Computed values

| compound | case | functional | remark | relative energy of the parent bulk polymorph, referenced to bulk monoclinic P21/c [meV per cation] |
|---|---|---|---|---|
| unsupported 4-cation-layer HfO2 (100) slab cleaved from the antipolar Pbca phase | indices based on a 10.0 × 5.2 × 5.0 Å unit cell, bare surfaces | one-shot HSE06 on r²SCAN+rVV10 orbitals and geometries | not checked against measurements | 56.9 |
| slab model of the orthorhombic Pca21 ZrO2 (111) surface (free-standing, 5 cation layers) | polarization along c, H2O adsorbed on both sides, 3 per side per 46 Å² surface cell | PBEsol on r²SCAN+rVV10 geometries | not checked against measurements | 52.3 |